First-principles data

ωB97M-V//ωB97X-D3(BJ) run on gaseous FeH(CO)2, name: dicarbonylhydridoiron (remark: not checked against measurements; a ground state's spin is unsure; a structure keeps a stray imaginary mode) finished: adiabatic ionization potential = 7.32 eV
r²SCAN-D4//ωB97X-D3(BJ) run on dissociative electron capture by gaseous AsCl2Br to give AsCl2 + Br⁻ (remark: not checked against measurements) finished: E_th (thermochemical, 0 K) = -0.69 eV
rev-vdW-DF2//r²SCAN+rVV10 run on bare Mo(110), reaction [S]* + Mo(CO)6 → [S]Mo(CO)5* + CO at a full inhibitor layer of hexanethiol (bound by HexSH → C6H13* + S* + ½ H2; 2.6 per nm²), 1.54 nm² cell (remark: not checked against measurements; an unconfirmed saddle) finished: transition-state energy referenced to the reactants at infinite separation = 0.55 eV, activation barrier relative to the adsorbed state = 1.05 eV
transition-state theory on HSE06-D3(BJ)//r²SCAN+rVV10 run on amorphous TiO2 with 4.1 OH per 100 Å² of surface, reaction O-H* + RuCpEt(CO)2 → O-RuEt(CO)2* + CpH (RuCpEt(CO)2 = dicarbonyl(cyclopentadienyl)(ethyl)ruthenium), 1.46 nm² cell, gas at 10 Pa (remark: r2SCAN+rVV10 missed its lab check on sticking probabilities; a higher saddle may lie on the way; one patch of a glass that a learned potential made; with estimated vibrations) finished: log10 of the rate constant from the adsorbed state in s⁻¹ at 250 °C = -0.1
LAK on r²SCAN geometries run on low-density a-InGaZnO4 (ρ = 5.53 g/cm³), Ga atom (bonded to 4 O; 3.80 Å from the defect) at interstitial H (charge -1; as H on metal; nearest metals Zn at 1.7 Å, Zn at 1.7 Å, Ga at 3.3 Å, Zn at 3.5 Å and In at 3.7 Å) (remark: such values missed their lab check; a learned potential made the glass; usually not the lowest form at this charge) finished: ⁷¹Ga C_Q = -11.1 MHz
optB88-vdW//rev-vdW-DF2 run on the reaction CF3C(O)O* → CF3CO* + O* on Ir(211) (remark: not checked against measurements) finished: reaction energy with each species adsorbed separately = -0.18 eV
PBEsol ΔSCF on r²SCAN geometries run on tetragonal rutile tin dioxide, antimony-on-tin substitution (Sb_Sn), charge +1, atom: Sn with 6 O at 2.05 to 2.11 Å, 3.2 Å from the defect (remark: such values missed their lab check, which had only other elements) finished: Sn 3d XPS chemical shift relative to the defect-free host = 0.46 eV
optB88-vdW//rev-vdW-DF2 run on the reaction Ru(OH)* + H* → Ru* + H2O* on Ru(10-15) (remark: this method puts whole depositions too far uphill) finished: reaction energy with each species adsorbed separately = 0.74 eV
r²SCAN + T-matrix and Boltzmann transport run on zinc-blende GeSi (F-43m), Zn on Ge's site, ordered model, charge -2, no free-carrier scattering (remark: this method missed its lab check on dopants that give free carriers; the real, disordered material conducts heat much less well) finished: lattice heat conductivity for 1 × 10¹⁷ defects per cubic centimetre at 300 K = 128 W m-1 K-1, κ_lat(300 K) at a defect concentration of 1×10¹⁸ cm⁻³ = 127 W m-1 K-1, lattice thermal conductivity κ_l (300 K, 1e19 defects/cm³) = 121 W m-1 K-1, lattice thermal conductivity (LTC) with 1 × 10^20 defects/cm^3 at T = 300 K = 89.2 W m-1 K-1, k_L (300 K, defect conc. 1e21 cm⁻³) = 40.0 W m-1 K-1
r²SCAN ΔSCF run on cuprite cuprous oxide, zinc-on-copper substitution (Zn_Cu), charge +1, atom: O with 1 Zn at 1.85 Å and 3 Cu at 1.85 Å, 1.9 Å from the defect (remark: such values missed their lab check) finished: O 1s XPS chemical shift relative to the defect-free host = 0.80 eV, initial-state component of the oxygen 1s XPS chemical shift, referenced to the defect-free host = 0.87 eV, ΔE_B(O 1s) due to final-state effects (vs. the pristine host) = -0.07 eV
PBEsol run on H diffusion in fcc Rh along the Σ3 (112) symmetric tilt grain boundary with tilt axis [1-10] (remark: the same calculation in r2SCAN missed its lab check) finished: energy barrier for interstitial hydrogen migration parallel to [1-10] = 0.03 eV, energy barrier for interstitial hydrogen migration parallel to [11-1] = 0.74 eV
HSE06-D3(BJ)//r²SCAN+rVV10 run on amorphous Ta2O5 with 4.7 OH per 100 Å² of surface, reaction [C4H9S]* + HfCl4 → Cl* + [C4H9S]HfCl3* at a full inhibitor layer of butanethiol (bound by BuSH + OH* → C4H9S* + H2O; 3.1 per nm²), less one molecule per cell,, 1.27 nm² cell (remark: not checked against measurements; one patch of a glass that a learned potential made; the slab has a lower form) finished: energy of the adsorbed products relative to the separated reactants = -2.12 eV, net reaction energy with reactants and products at infinite separation = 0.51 eV
ωB97X-D3(BJ) run on intermediate of the gas-phase ligand exchange NiCp2 + Al(CH3)3 → Ni(CH3)Cp + Al(CH3)2Cp, triplet, with both the old and the new bonds finished: entropy with respect to the infinitely separated reactants (298 K, 1 bar) = -173.3 J/(mol K), r(Ni–Al) for the extra bond linking the two reactants = 2.74 Å, Mayer bond order for the additional inter-reactant Ni-Al bond = 0.14, total Hirshfeld charge of the reactant 1 fragment = 0.16 e, net spin population (α − β) on the first reactant moiety = 1.93
CCSD(T)//ωB97X-D3(BJ) run on dissociative electron capture by gaseous NiI2 to give NiI⁻ and atomic iodine (remark: not checked against measurements; a ground state's spin is unsure) finished: E_th (thermochemical, 0 K) = 1.02 eV
r2SCAN run on non-crystalline In-Zn oxide of metal composition In:Zn = 1:1, O atom (bonded to 4 In and 1 Zn at 2.00 to 2.62 Å), defect-free, quenched sample 3 (remark: such values missed their lab check; a learned potential made the glass) finished: NQCC C_Q for ¹⁷O = 3.39 MHz, asymmetry parameter of the nuclear quadrupole interaction = 0.43
RPBE//r²SCAN+rVV10 run on bare Pt(111), reaction Ru(PhEt)(Et-chd) → C16H21Ru* + H* (by C-H scission; Ru(PhEt)(Et-chd) = (1-ethyl-1,4-cyclohexadiene)(ethylbenzene)ruthenium), 1.07 nm² cell (remark: r2SCAN+rVV10 missed its lab check on barriers; crowded by its periodic images; its electronic state is in doubt) finished: transition-state energy referenced to the reactants at infinite separation = 1.47 eV
PBE0-D3(BJ)/SMD//B3LYP-D4 run on the aqueous cleavage of the Nb-N bond of NbO(OH)2-NHNbO(OH)2 (a cluster model of the oxidised surface of a nitride of Nb) by HCl, 3 further explicit waters, etchant at 1 mol/L, its parts already together, a path on which the metal first binds the new group (remark: this method missed its lab check; the change with temperature is unreliable; rough, as its top isn't a saddle; the metal has fewer neighbors than in many solids, so may react far more easily than its film; the metal may hold too few waters; ωB97M-V's barriers on metals are below measured ones; forms with a further bridge, which can be much lower, were left out) finished: log10 of the pseudo-first-order Eyring rate constant per bond in s⁻¹ at 80 °C and 1 mol/L preassociated etchant = 9.2
RPBE run on tetragonal Ru2Al3 (I4/mmm), carbon at an interstitial site (C_i) (remark: not checked against measurements) finished: defect formation energy relative to the lowest-energy C site at the Ru-rich limit where a native defect becomes spontaneous = 0.66 eV, defect formation energy relative to the lowest-energy C site at the Al-rich limit where a native defect becomes spontaneous = 0.00 eV, relative formation energy of C (most stable site = 0) at chemical potentials midway between the two limits = 0.00 eV
transition-state theory on rev-vdW-DF2//r²SCAN+rVV10 run on bare tungsten(110), reaction MoCl5 → MoCl4* + Cl* at a full inhibitor layer of CF3COOH (bound by CF3COOH → C2OF3* + O* + ½ H2; 3.4 per nm²), less one molecule per cell,, 1.48 nm² cell, gas at 10 Pa (remark: not checked against measurements; from a constrained structure, not a true saddle; with estimated vibrations) finished: log10 of the net rate per site in s⁻¹ at 250 °C, for this reaction in the absence of competing ones = 4.1, log10 of the net rate per site in s⁻¹ at 400 °C, for this reaction in the absence of competing ones = 4.1, log10 of the net rate per site in s⁻¹ at 550 °C, for this reaction in the absence of competing ones = 2.5
CCSD(T)//ωB97X-D3(BJ) run on the gas-phase dissociative electron attachment e⁻ + GeH3(CF3) → GeH2(CF3)⁻ + H (remark: not checked against measurements) finished: E_th (thermochemical, 0 K) = 1.19 eV
PBEsol run on CuAu-I ordered InGaAs2, Cr_i migration, an ordered alloy, path: the lowest for long-range travel within one plane, charge +1 (remark: a rival form or path lies close; not checked against measurements) finished: lowest principal value of the migration dipole tensor, P_saddle − ⟨P_ground⟩ with the ground state averaged over its orientations (positive when it dilates the lattice) = 1.1 eV, intermediate principal value of the saddle-point elastic dipole tensor relative to the orientation-averaged ground state (positive = expansive) = 1.3 eV, maximum eigenvalue of the elastic dipole difference P_saddle − ⟨P_gs⟩, with ⟨ ⟩ the average over orientations (positive = expansive) = 3.7 eV
RPBE//rev-vdW-DF2 run on atomic H on the Si-terminated C54-TiSi2(111) surface precovered with 15.4 Si atoms/nm², 1.82 nm² cell (remark: the same calculation in rev-vdW-DF2 missed its lab check on clean surfaces; the surface itself rearranges; the layer rearranges into a lower form than its reference; the layer is metastable) finished: ΔE_f (vs. H2(g)) = -0.29 eV
r2SCAN run on amorphous In-Ga-Zn-O (In:Ga:Zn = 3:1:2), In atom (neighbours O at 2.06, 2.08, 2.08, 2.19 and 2.52 Å; nearest metal In at 3.01 Å; 2.3 Å from the defect) at an O vacancy (charge +2; the missing O was bonded to 1 In and 3 Zn; nearest metals Zn at 2.2 Å, In at 2.3 Å, Zn at 2.5 Å, Zn at 2.5 Å and Zn at 3.4 Å) (remark: such values missed their lab check, which had only other elements; a learned potential made the glass) finished: ¹¹⁵In quadrupole coupling C_Q (eQV_zz/h) = 362 MHz, asymmetry parameter of the nuclear quadrupole interaction = 0.70
ωB97X-D3(BJ) run on gaseous SnMeBr2⁺, singlet, cation of: dibromo(methyl)tin finished: E_ZPE = 1.041 eV, lowest harmonic vibrational frequency = 45 cm⁻¹, highest harmonic frequency ω_max = 3210 cm⁻¹